[harmonic transition-state theory on RPBE//rev-vdW-DF2] decomposition of chemisorbed or physisorbed SiICH2CHCH2 to surface-bound SiCH2CHCH2 and I on Co/Si-terminated CoSi2(110): common logarithm of the rate constant of the back reaction in s⁻¹ per site, at 300 °C and unit coverages = 2.7
[r2SCAN+rVV10] clean a-Al2O3 surface, etch step COF2(g) → COF (on 1 Al and 1 O) + F (on 1 Al), with the surface's O-Al parted (COF2 breaking its C-F bond), computational cell spanning 1.11 nm² in the surface plane (remark: one patch of a glass that a learned potential made; the saddle covers only a later part of the step): scissile F–C bond length in the transition structure = 1.79 Å
[PBEsol on r2SCAN geometries] Al1 N1 Ti2 (P6_3/mmc), substitutional Ge on the Ti site (GeTi) (remark: not checked against measurements): solution energy of Ge relative to bulk Ge and bulk Ti = 3.66 eV
[r2SCAN] a-GaZnO (Ga:Zn = 5:1), Ga atom (bonded to 4 O; 3.01 Å from the defect) at an O vacancy with one H 3.9 Å away (charge -1; as H on metal; the missing O was bonded to 2 Ga and 2 Zn; the metals nearest to the vacant site are Ga at 1.4 Å, Ga at 1.7 Å, Ga at 2.1 Å, Ga at 3.0 Å and Ga at 3.6 Å) (remark: such values missed their lab check; a learned potential made the glass; metals trap two of the electrons): quadrupole interaction constant C_Q of the ⁷¹Ga nucleus = -11.7 MHz, electric-field-gradient (EFG) asymmetry η = 0.62
[TASK] H interstitial close to the Ge(001)/Al2O3 interface, 7.0 Å into the Ge from interface 2, lower (001) face of Ge against Al2O3, bonded to 2 Ge at charge +1 and to 1 Ge at charge -1 (remark: one site in one model; the same calculation in HSE06 missed its lab check): defect level (+1/-1) above EV of germanium = 0.31 eV
[r2SCAN+rVV10] a free-standing (-111) film of 6 cation layers cut from monoclinic (P21/c) ZrO2, bare, doped with 2 Y for Zr and 1 O vacancy per 44 Å² cell, dopants in the second cation layer (remark: this method missed its lab check; includes a move of the O vacancy to the surface): E_seg(Y) relative to the slab's central layers (negative means segregation is preferred) = -0.547 eV per Y
[r2SCAN on HSE06 geometries] zinc-blende SiGe (F-43m), Pd on Si's site, an ordered alloy, charge +1, spin 1/2, about C3v symmetry, nucleus: Ge with 3 Si at 2.39 Å and 1 Pd at 2.43 Å, with the most spin (remark: sensitive to the k-mesh; the isotropic part lacks core polarization): a_iso(⁷³Ge) = -44.2 MHz, ⁷³Ge dipolar hyperfine constant T (A∥ = a_iso + 2T) = -13.3 MHz
[r2SCAN on a learned potential's geometries] one carbon atom introduced into the amorphous Ru80P20 structure, results from individual cells averaged (remark: a learned potential made the glass): ⟨l⟩ along the easiest endless path = 1.5 Å
[r2SCAN ΔSCF on HSE06+D3(BJ) geometries] amorphous HfO2 on monolayer WS2, O atom (bonded to 1 H at 0.96 Å and 3 Hf at 2.22 to 2.33 Å; bonded to the added H; 6.0 Å into the amorphous HfO2 from the interface) at interstitial H (charge +1; 5.8 Å into the amorphous HfO2 from the interface) in a stack (remark: atoms' shifts narrowly missed their lab check; one small model of the interface): ΔEB(O 1s) relative to the same atom in the defect-free system = 2.41 eV
[r2SCAN on r2SCAN+rVV10 geometries] Na2Si2O5 with an amorphous structure, reaction Si-O + HF → Si-F + H-O of one molecule with one Si-O bond, single typical site: bond length 1.67 Å, Si under attack with 4 O neighbors, departing O with 2 Si neighbors and a bond angle of 128° (remark: not checked against measurements; a learned potential made the glass; other bonds change too; the search is unsure in glasses with a metal): pre-reaction complex (PRC) formation energy from the free gas molecule and the empty glass host = -0.94 eV
[r2SCAN on HSE06 geometries] HfSiO4 (I41/amd), N on O's site next to P on Si's site, charge +1, spin 1/2, about Cs symmetry, nucleus: Hf with 7 O at 2.07 to 2.29 Å and 1 N at 2.24 Å, 2.24 Å from the atom with the most spin: net unpaired spin inside the atomic Voronoi polyhedron = -0.007 electrons
[r2SCAN+rVV10//rev-vdW-DF2] the reaction SiCl3N(C(CH3)(NCH3))(CH3)* → SiCl2N(C(CH3)(NCH3))(CH3)* + Cl* on Sc/Si-terminated ScSi(010) (axes c < a < b) (remark: the same calculation in rev-vdW-DF2 missed its lab check; no saddle, as the path falls straight to the products; a reactant or product has no intact minimum): energy of the highest point on the proposed path relative to the gas-phase reactant = -1.81 eV
[HSE06 at r2SCAN's lattice] monoclinic ZrO2, substitutional S on the O site (SO), charge +2, at a 3-fold site of O, C1 symmetry, atom: the defect's S, with 1 O and 3 Zr as neighbours: highest local vibrational mode (LVM) frequency with only this atom allowed to move = 488 cm-1
[HSE06] regular Si-Si bond with added H and Cl near the interface of Si4O5N2 on Si(001), 1.0 Å from interface 1 on the Si side (remark: one site in one model; the defect moves or rebonds away from this site; not checked against measurements): reaction energy for passivation exchanging atoms with gas-phase H2 and Cl2, Fermi level at mid-gap of Si, exothermic negative = -1.07 eV, passivation reaction energy (negative if exothermic) from HCl (Fermi level at mid-gap of Si) = -0.09 eV
[PBEsol at r2SCAN's lattice] cubic Y2O3 (Ia-3), N-Hf pair (NO–HfY), C1-symmetric defect with net charge 0: length of the defect's N-Hf bond = 2.042 Å
[ωB97M-V//ωB97X-D3(BJ)] vapor-phase protonolysis of Rh(Me-amd)(CO)2 with PH3, releasing N,N'-dimethylacetamidine (HMe-amd) and leaving Rh(PH2)(CO)2, HMe-amd: N,N'-dimethylacetamidine, Me-amd: N,N'-dimethylacetamidinate (remark: this method missed its lab check on transition metals' reaction enthalpies): enthalpy of reaction at 298 K = 89.6 kJ/mol, free enthalpy of reaction ΔrG at 100 °C and 1 bar = 71.2 kJ/mol, free enthalpy of reaction ΔrG at 200 °C and 1 bar = 65.4 kJ/mol, free enthalpy of reaction ΔrG at 300 °C and 1 bar = 59.3 kJ/mol, free enthalpy of reaction ΔrG at 400 °C and 1 bar = 53.1 kJ/mol
[HSE06 on r2SCAN geometries] a-InZnO (In:Zn = 1:3), Zn atom (bonded to 4 O; 2.34 Å from the defect) at an O vacancy holding two H (charge +2; as one H on metal and a hydroxyl; the missing O was bonded to 1 In and 3 Zn; nearest metals In at 1.9 Å, Zn at 2.2 Å, Zn at 2.2 Å, Zn at 2.3 Å and In at 3.3 Å) (remark: such values missed their lab check; a learned potential made the glass): ⁶⁷Zn NMR quadrupolar coupling parameter C_Q = 29.4 MHz
[G0W0@ωB97X-D3(BJ)//ωB97X-D3(BJ)] gaseous CrOCl2, name: dichlorooxochromium (remark: not checked against measurements): binding energy of occupied level 13 counted down from the HOMO, degenerate levels counted once = 15.3 eV, binding energy of occupied level 14 counted down from the HOMO, degenerate levels counted once = 15.5 eV, binding energy of occupied level 15 counted down from the HOMO, degenerate levels counted once = 25.1 eV, binding energy of occupied level 16 counted down from the HOMO, degenerate levels counted once = 29.8 eV, binding energy of occupied level 17 counted down from the HOMO, degenerate levels counted once = 30.5 eV
[optB88-vdW//rev-vdW-DF2] the reaction MoOCl4* → MoCl4* + O* on Mo(321) precovered with 7.2 CO per nm², 1.11 nm² cell (remark: the same calculation in rev-vdW-DF2 missed its lab check on clean surfaces' barriers; the saddle has no imaginary mode on a rigid slab; the layer rearranges into a higher form than its reference, and a lower one may exist; the clean surface's value is doubtful; further bonds break past the saddle): coverage-induced shift of the transition-state energy from its clean-surface value, both relative to the gas phase = 2.07 eV
[DD-PBE0 on HSE06 geometries] β-SiC, substitutional Ni on the Si site (NiSi), 3C polytype, charge -1, spin 3/2, about Td symmetry, nucleus: Si with 4 C at 1.88 to 1.89 Å, 6.16 Å from the atom with the most spin, mean of 12 alike (remark: the isotropic part lacks core polarization): isotropic hyperfine constant a(²⁹Si) = -0.42 MHz, b(²⁹Si) (A∥ = a + 2b) = -0.18 MHz
[transition-state theory on RPBE//r2SCAN+rVV10] Si(100)-2×1 with the dangling bond of every dimer atom saturated by one H, etch step (*Si)2(*SiH)Si• + NF3(g) → (*Si)2(*SiH)SiF + NF2(g) (the dangling bond taking F from NF3), computational cell spanning 1.18 nm² in the surface plane (remark: r2SCAN+rVV10 missed its lab check on barriers; semilocal DFT tends to lower or remove radicals' barriers): log10 of the elementary-step rate per free surface site in s⁻¹ from the gas at p = 1 Torr and T = 25 °C = -0.2, log10 of the elementary-step rate per free surface site in s⁻¹ from the gas at p = 1 Torr and T = 250 °C = 1.3, log10 of the elementary-step rate per free surface site in s⁻¹ from the gas at p = 1 Torr and T = 600 °C = 2.3
[BEEF-vdW on rescaled rev-vdW-DF2 geometries] outward N diffusion at the Si-terminated h-MoSi2(10-11) surface, N coverage 5.6 atoms/nm² (4 per cell), most weakly bound atom moving from its most stable subsurface site (depth ≤ 2.15 Å) to its most stable surface site, the rest staying adsorbed (remark: not checked against measurements; the layer reconstructs the surface, and other reconstructions may be lower; metastable, as a structure with another adatom moved lies lower; a whole plane shifted sideways, so it may depend on the slab's size; a lower route may have been missed; the saddle leads to a state with another adatom moved; not the effective barrier, as the route passes a lower minimum that would trap the atom): transition-state energy relative to the initial state, excluding zero-point energy = 0.43 eV
[HSE06-D3(BJ)//r2SCAN+rVV10] clean (10-10)-oriented InN surface, reaction PH3(g) → PH2* + H* (dissociative adsorption; PH2 goes to the N atom and H to the In atom) at two bonded surface atoms (bare In and bare N), cell cross-section 1.61 nm² parallel to the surface (remark: r2SCAN+rVV10 missed its lab check on barriers): transition-state energy relative to the adsorbed state = 0.73 eV, apparent barrier referenced to separated reactants = -0.51 eV, activation energy of the reverse reaction = 1.88 eV
[r2SCAN+rVV10] La2Si2O7 with an amorphous structure, reaction Si-O + H2S → Si-SH + H-O of one molecule with one Si-O bond, at the TS for cleavage of one typical Si–O bond (length 1.66 Å, Si–O–Si angle 118°, Si center bound to 4 O, departing O to 2 Si) (remark: a learned potential made the glass; other bonds change too; the highest of 2 saddles; a higher saddle may lie on the way): net atomic charge on the attacked Si (Bader) = 3.06 e, Bader charge q(O) of the leaving atom = -1.50 e, Bader charge on the S atom of the molecule = -0.64 e, AIM charge on the hydrogen atom being transferred = 0.66 e